crystal & space group & system & theory & average volume per atom [A^3/atom] \\
\hline
Sn2CrHf & Pbam, No. 55 & no spin & r²SCAN & 19.1 \\
Mg2Ti(CN2)N2 & R-3m & - & r2SCAN+rVV10 & 10.1 \\